Fr2SnI4, (100) slab, about 12 Å thick (on the ordered crystal's own axes), with Cl for the outermost I | r2SCAN | ionisation energy: 4.68 eV
trigonal AlSnO3 (space group P-31m), (10-10) slab, 8.6 Å film | HSE06 | ionisation energy: 7.95 eV
tetragonal In2AlAs2Sb (space group I-4m2), (100) slab, 4.3 Å film | r²SCAN+SOC | ionisation energy: 4.97 eV
trigonal CdZn2Se3 (space group P31m), (10-10) slab, 6.1 Å film | r2SCAN | ionisation energy: 6.00 eV
PbSnPo2 (space group R-3m), (10-10) surface, 8.0 Å film | PBEsol | ionisation energy: 4.49 eV
BaO6Cl2 (space group Fdd2), (010) surface, 6.7 Å film | HSE06 | ionisation energy: 8.21 eV
triclinic PtTeSe4 (space group P-1), atomically thin sheet, 2 layers | rVV10 | ionisation energy: 5.22 eV
orthorhombic Rb2PdSSe (space group Imm2), (100) slab, 7.4 Å film | r²SCAN+rVV10 | ionisation energy: 2.85 eV
Li2TeI6, substitutional selenium on the tellurium site in a sheet, 1 in 7 | HSE06 | ionisation energy: 6.88 eV
orthorhombic BaMg2S3 (space group Immm), (010) slab, 7.7 Å film | HSEsol | ionisation energy: 5.12 eV
K2HgTe2 (space group C2/m), (010) surface, 14.1 Å film | SG4 | ionisation energy: 4.58 eV
monoclinic Ge6SiC (space group Cm), (010) slab, 9.4 Å film | HISS | ionisation energy: 5.03 eV
tetragonal ordered HgS0.5Se0.5 (space group I-42d), (110) slab, 12.7 Å film | TASK | ionisation energy: 5.61 eV
monoclinic Al2Se5 (space group C2/m), atomically thin sheet, 2 layers | N12-SX | ionisation energy: 5.80 eV
RbTlZn2Sb2 (space group P-3m1), (11-20) surface, 9.0 Å film | LDA | ionisation energy: 3.98 eV
rhombohedral InAl3PAs3 (space group R3m), (11-20) slab, 10.1 Å film | LDA | ionisation energy: 5.51 eV
tetragonal Ba2GeO4 (space group I4/mmm), (001) slab, 12.9 Å film | r2SCAN | ionisation energy: 3.08 eV
Mg2V2O7 (space group C2/m), (110) surface, 15.1 Å film | HISS | ionisation energy: 9.24 eV
monoclinic ZrTiTe3 (space group P21/m), (010) slab, 3.8 Å film | r2SCAN | ionisation energy: 4.73 eV
trigonal RaCd2Sb2 (space group P-3m1), (10-11) slab, 11.1 Å film | r²SCAN+SOC | ionisation energy: 3.63 eV
monoclinic In2Te (space group C2/m), (110) slab, 8.2 Å film | LDA | ionisation energy: 4.71 eV
Rh2O3(II), (100) slab, 7.2 Å film | r²SCAN+SOC | ionisation energy: 4.71 eV
tetragonal CsRbBr2F2 (space group I4mm), (100) slab, 8.3 Å film | HSE06 | ionisation energy: 5.49 eV
trigonal PbMn2Cl6 (space group P-31m), (10-11) slab, 12.4 Å film | HSE12s | ionisation energy: 7.71 eV
Ge5S2Se2Te (space group Cm), (010) surface, 3.9 Å film | HISS+SOC | ionisation energy: 5.42 eV
tetragonal Ag2TeI4 (space group I4/m), (100) slab, 16.0 Å film | LDA | ionisation energy: 6.22 eV
Al2SbBi, (110) film, about 9 Å thick, with As for the outermost Bi | HLE17 | ionisation energy: 5.99 eV
monoclinic MnGa2O4 (space group C2/m), (010) slab, 4.5 Å film | r²SCAN+rVV10 (remark: not the ground state) | ionisation energy: 4.47 eV
monoclinic InGa3Al2N6 (space group C2), (100) slab, 9.6 Å film | optPBE-vdW | ionisation energy: 5.87 eV
tetragonal LiUN2 (space group I41/amd), (001) slab, 5.5 Å film | r2SCAN | ionisation energy: 2.07 eV
GeSi4 (space group I41/amd), (001) surface, 13.7 Å film, hydrogen-capped | HSE06 | ionisation energy: 5.19 eV
Bi2Sb2S3Se3, sheet | r2SCAN (remark: doubtful) | ionisation energy: 5.63 eV